Computed values

Sc<sub>5</sub>Ni<sub>2</sub>Ge (I4/mcm, no. 140) by r2SCAN → spectral width of the hyperbolic regime 0.00 eV, interband ε<sub>2</sub> averaged over 800–2500 nm 37
CaYRh<sub>2</sub>In<sub>4</sub> (Amm2, no. 38) by r2SCAN → spectral width of the hyperbolic regime 0.00 eV, interband ε<sub>2</sub> averaged over 800–2500 nm 32
Ni<sub>9</sub>AlAs<sub>2</sub> (P4/mmm, no. 123) by r2SCAN → spectral width of the hyperbolic regime 0.00 eV, interband ε<sub>2</sub> averaged over 800–2500 nm 50
ZrNb<sub>2</sub>B<sub>6</sub> (P6/mmm, no. 191) by r2SCAN → spectral width of the hyperbolic regime 0.00 eV, interband ε<sub>2</sub> averaged over 800–2500 nm 31